First-principles data

HSE06 ΔSCF on r2SCAN+rVV10 geometries gives a surface O atom (bonded to H and Hf; accepting 2 H bonds from O; 0.3 Å below the surface's top heavy atom; one of 3 alike) of hydroxylated monoclinic HfO2(-111), with 2.3 terminal OH, 2.3 bridging OH and 2.3 H2O per nm² (remark: its lab check passed, but had no case like this) a core-level O 1s binding energy (from the vacuum level, calibrated to one measured line) of 535.92 eV and a core-level O 1s binding-energy shift (relative to the substrate's own line) of 1.20 eV. r2SCAN ΔSCF on r2SCAN+rVV10 geometries gives a surface O atom (bonded to H and 2 Al, and to Al of the adsorbate; donating 2 H bonds to O; 0.2 Å above the adsorbate-free surface's top heavy atom) beside intact adsorbed AlMe3 on hydroxylated α-Al2O3(0001) (15.3 bridging OH/nm²) (surface coverage 0.73 nm⁻²) (remark: its lab check passed, but had no case like this) a core-level O 1s binding energy (from the vacuum level of the adsorbate-free surface, calibrated to one measured line) of 536.41 eV, a core-level O 1s binding-energy shift (relative to the substrate's own line) of 2.17 eV, an initial-state part of the O 1s shift (relative to the substrate's own line) of 1.71 eV and a final-state (screening) part of the O 1s shift (relative to the substrate's own line) of 0.46 eV. r2SCAN ΔSCF on r2SCAN+rVV10 geometries predicts that an O atom (bonded to C, and to Si of the surface) of intact adsorbed acetic acid on bare β-Si3N4 (0001) surface (surface coverage 0.67 nm⁻²) (remark: its lab check passed, but had no case like this; the surface is metastable, as it has a lower form; at best metastable, as a reacted form is lower) has a core-level O 1s binding energy (from the vacuum level of the adsorbate-free surface, calibrated to one measured line) of 537.36 eV. r2SCAN ΔSCF on r2SCAN+rVV10 geometries gives an O atom (in C4MoO4; bonded to C and Mo) of reacted Mo(CO)6 (split into C4MoO4 (on Rh) and 2 × CO (on Rh)) on uncovered (111) face of rhodium (surface coverage 1.01 nm⁻²) (remark: its lab check passed, but had no case like this; other products may be lower) a core-level O 1s binding energy (from the Fermi level, calibrated to one measured line) of 530.83 eV. PBEsol ΔSCF on r2SCAN+rVV10 geometries gives an O atom (in CO; bonded to C) of reacted COS (split into CO (on Co) and S (on Co and Si)) on bare CoSi2(111) slab whose topmost trilayer is Si–Co–Si (surface coverage 0.91 nm⁻²) (remark: its lab check passed, but had no case like this; other products may be lower) a core-level O 1s binding energy (from the Fermi level, calibrated to one measured line) of 532.05 eV. PBEsol ΔSCF on r2SCAN geometries gives an O atom (bonded to 4 Al at 1.90 to 2.06 Å; 3.7 Å into the amorphous Al2O3 from the electrode's outer plane) in a stack of amorphous Al2O3 layer contacted on both sides by Mo(110) (remark: atoms' shifts narrowly missed their lab check; one small model of the interface; the stack has a lower, rebuilt form; the oxide's binding energies are probably too high) a core-level O 1s binding energy (from the Fermi level, calibrated to one measured line) of 531.83 eV. PBEsol ΔSCF on r2SCAN+rVV10 geometries predicts that a surface O atom (bonded to 2 H and Zn; donating 2 H bonds to O; 0.6 Å above the adsorbate-free surface's top heavy atom) beside reacted BCl3 (split into BCl (on O) and 2 × Cl (on Zn)) on hydroxylated (0001) surface of wurtzite ZnO with 5.6 bridging OH groups per nm² (surface coverage 0.92 nm⁻²) (remark: its lab check passed, but had no case like this; the slab has an unscreened polarization field; the slab's own field lowers the top's lines by roughly 0.2 eV against the substrate's; other products may be lower) has a core-level O 1s binding energy (from the vacuum level of the adsorbate-free surface, calibrated to one measured line) of 536.08 eV and a core-level O 1s binding-energy shift (relative to the substrate's own line) of 2.55 eV. PBEsol ΔSCF on r2SCAN+rVV10 geometries predicts that a surface O atom (bonded to 3 Ti; accepting an H bond from N; 0.1 Å below the adsorbate-free surface's top heavy atom) beside reacted N2H4 (turned into H5N2 (with H from the slab, with no bond to the surface)) on TiN(111) with a mixed O/OH termination (O:OH = 2:1) filling all sites of the next N layer (surface coverage 1.08 nm⁻²) (remark: its lab check passed, but had no case like this; an idealized termination; other products may be lower) has a core-level O 1s binding energy (from the Fermi level, calibrated to one measured line) of 530.44 eV. r2SCAN ΔSCF on r2SCAN+rVV10 geometries gives a surface O atom (bonded to H and Si, and to Al of the adsorbate; donating an H bond to O; level with the adsorbate-free surface's top heavy atom) beside the adsorbed product of the step O-AlMe(OiPr)* + O3 → O-Al(OiPr)(OOOMe)* (earlier: AlMe2(OiPr) monomer binds at O-H and loses Me as CH4) on hydroxylated α-cristobalite SiO2(101) (single silanols, 4.9 OH/nm²) (surface coverage 0.61 nm⁻²) (remark: its lab check passed, but had no case like this; the product may have lower forms) a core-level O 1s binding energy (from the vacuum level of the adsorbate-free surface, calibrated to one measured line) of 539.63 eV, a core-level O 1s binding-energy shift (relative to the substrate's own line) of 1.66 eV, an initial-state part of the O 1s shift (relative to the substrate's own line) of 1.49 eV and a final-state (screening) part of the O 1s shift (relative to the substrate's own line) of 0.17 eV. HSE06 ΔSCF on r2SCAN+rVV10 geometries predicts that a surface O atom (bonded to Cl of the adsorbate; accepting an H bond from O; 1.5 Å above the adsorbate-free surface's top heavy atom) beside reacted ClF3 (split into ClF2O (with O from the slab, on In) and F (on In)) on a-InGaZnO4 (6.9 OH/nm²) (surface coverage 0.86 nm⁻²) (remark: its lab check passed, but had no case like this; one small patch, and a learned potential made the glass; the surface is metastable, as it has a lower form; other products may be lower; less sure, as electrons probably drifted into a level that the hole pulls down) has a core-level O 1s binding energy (from the vacuum level of the adsorbate-free surface, calibrated to one measured line) of 537.40 eV and a core-level O 1s binding-energy shift (relative to the substrate's own line) of 2.86 eV. PBEsol ΔSCF on r2SCAN+rVV10 geometries predicts that an O atom (in CO; bonded to C; one of 2 alike) of the adsorbed product of the step Co(C5H5)(CO)* → Co(C5H5)* + CO* (earlier: CoCp(CO)2 dissociates at its bond to CO) on uncovered (0001) face of ruthenium (surface coverage 0.99 nm⁻²) (remark: its lab check passed, but had no case like this; not fully relaxed in its magnetic state; may be in another magnetic state; the product may have lower forms) has a core-level O 1s binding energy (from the Fermi level, calibrated to one measured line) of 531.81 eV. HSE06 ΔSCF on r2SCAN+rVV10 geometries predicts that a surface O atom (bonded to 3 Zr, and to Zr of the adsorbate; 0.9 Å below the adsorbate-free surface's top heavy atom) beside the adsorbed product of the step O-H* + Zr(NEtMe)4 → O-Zr(NEtMe)3* + HNEtMe on monoclinic ZrO2(-111) hydroxylated to 4.5 bridged OH groups/nm² (surface coverage 0.75 nm⁻²) (remark: its lab check passed, but had no case like this; the product may have lower forms) has a core-level O 1s binding energy (from the vacuum level of the adsorbate-free surface, calibrated to one measured line) of 534.53 eV and a core-level O 1s binding-energy shift (relative to the substrate's own line) of -0.10 eV. PBEsol ΔSCF on r2SCAN+rVV10 geometries predicts that an O atom (bonded to C, and to Ir of the surface) of intact adsorbed acetic acid on p(2×2)-O/Ir(111) (0.25 ML, fcc hollow) (surface coverage 0.98 nm⁻²) (remark: at best metastable, as a reacted form is lower) has a core-level O 1s binding energy (from the Fermi level, calibrated to one measured line) of 532.06 eV. RPBE ΔSCF on r2SCAN+rVV10 geometries predicts that an O atom (bonded to Mo, and to Si of the surface) of intact adsorbed MoOCl4 on clean NiSi(010) surface (indexed in Pnma with b as the shortest axis) (surface coverage 0.89 nm⁻²) (remark: its lab check passed, but had no case like this; the thin slab distorts; the surface is metastable, as it has a lower form; at best metastable, as a reacted form is lower) has a core-level O 1s binding energy (from the Fermi level, calibrated to one measured line) of 530.55 eV. r2SCAN ΔSCF on r2SCAN+rVV10 geometries gives an O atom (bonded to C and Ni; one of 4 alike) of gaseous bis(acetylacetonato)nickel (Ni(acac)2) (isolated molecular species) (remark: its lab check passed, but lacked some of these elements) a core-level O 1s binding energy (from the vacuum level, calibrated to one measured line) of 537.08 eV, a core-level O 1s binding-energy shift (relative to O bonded to 2 H in gaseous H2O) of -2.82 eV, an initial-state part of the O 1s shift (relative to O bonded to 2 H in gaseous H2O) of 0.03 eV and a final-state (screening) part of the O 1s shift (relative to O bonded to 2 H in gaseous H2O) of -2.85 eV. PBEsol ΔSCF on r2SCAN+rVV10 geometries gives an O atom (in CH3O2S; bonded to S, and to W of the surface; one of 2 alike) of reacted MeSO3H (split into CH3O2S (on W) and OH (on W)) on uncovered (110) face of tungsten (surface coverage 0.88 nm⁻²) (remark: its lab check passed, but had no case like this; other products may be lower) a core-level O 1s binding energy (from the Fermi level, calibrated to one measured line) of 531.51 eV.